Computed values

Ti3Os4Ge (Im-3m), (211) surface by r2SCAN => surface energy 3.1 J m-2
orthorhombic Li2N4ReW (Pmma), (201) surface plane by r2SCAN => surface energy 1.7 J m-2
tetragonal HgK2O4Si (I-4), (101) surface plane by r2SCAN (remark: perhaps lowered by a distortion) => surface energy 0.5 J m-2
hexagonal AuBiPd (P6_3/mmc), (21-30) surface plane by r2SCAN+rVV10 (remark: perhaps lowered by a distortion) => surface energy 0.8 J m-2
tetragonal Cd3Cu2Ge4S12 (I-4), (103) surface plane by r2SCAN => surface energy 0.5 J m-2
rhombohedral ordered NaBa1.5Sr1.5CaB3N6 (R-3m), (10-10) surface plane by r2SCAN => surface energy 0.9 J m-2
rhombohedral Au3Be4Cu (R3), (11-20) surface plane by r2SCAN => surface energy 1.4 J m-2
Os2TaAl (Fm-3m), (331) surface by r2SCAN => surface energy 3.5 J m-2
Sr3AlN3 (Cmce), (100) surface by r2SCAN+rVV10 => surface energy 0.8 J m-2
hexagonal Ru7Ta (P-6m2), (20-21) surface plane by r2SCAN => surface energy 3.0 J m-2
CdZnGe2As4 (I-4), (121) surface by r2SCAN => surface energy 0.7 J m-2
trigonal AgHfSe6Ti2 (P-31m), (2-1-11) surface plane by r2SCAN => surface energy 0.4 J m-2
trigonal Al4C4Th (P-3m1), (0001) surface plane by r2SCAN => surface energy 1.3 J m-2
trigonal CaF6Sr2 (P3_112), (0001) surface plane by r2SCAN+rVV10 => surface energy 0.5 J m-2
trigonal BInPd8 (P3m1), (10-11) surface plane by PBEsol => surface energy 1.6 J m-2
orthorhombic C5TiW4 (Amm2), (031) surface plane by r2SCAN => surface energy 3.2 J m-2